1. fluorite PtAl2(110) roughened by 0.5 monolayer of its own atoms on random lattice sites, mean of 2 samples, 148 Å² surface cell: r²SCAN + Boltzmann transport (remark: this method missed its lab check on pure metals) surface diffuseness 1 − p (0 = fully specular) 0.739, direction-averaged (ρ − ρ<sub>bulk</sub>)·d per surface of a thick film 10.75 μΩ cm nm, Δρ·d per surface, thick-film limit, I ∥ [1-10] 9.59 μΩ cm nm, Δρ·d per surface, thick-film limit, I ∥ [001] 11.90 μΩ cm nm